Simulation summary

## H-saturated Si(100)-2×1 (two H per dimer, one on each Si), band of the antisymmetric C-H stretch of CH3 bonded to C (2 modes per cell) at the reacting site after the step Si-H* + Si(nPr)(OMe)3 → Si-Si(nPr)(OMe)2* + MeOH, lateral cell size 1.2 nm²
r²SCAN+rVV10 results
remark: the product may have lower forms
ω_harm (intensity-weighted mean): 3086 cm^-1
Morse-corrected vibrational frequency: 2956 cm^-1
vibrational wavenumber in the harmonic approximation with hydrogen exchanged for deuterium: 2285 cm^-1